Calculated properties

r2SCAN ΔSCF on r2SCAN+rVV10 geometries predicts that a surface Ru atom (bonded to 9 Ru, and to C of the adsorbate; level with the adsorbate-free surface's top heavy atom; one of 2 alike) beside intact adsorbed CoCp2 on uncovered (0001) face of ruthenium (coverage 0.99 × 10¹⁴ cm⁻²) (remark: its lab check passed, but had no case like this; may be in another magnetic state) has an EB(Ru 3d5/2) (EF = 0, calibrated to one experimental line) of 279.35 eV, a ΔEB(Ru 3d5/2) relative to the substrate line of -0.65 eV, an initial-state contribution to the Ru 3d5/2 core-level shift relative to the substrate peak of -0.36 eV and a core-hole screening contribution to the Ru 3d5/2 BE shift relative to the substrate signal of -0.29 eV.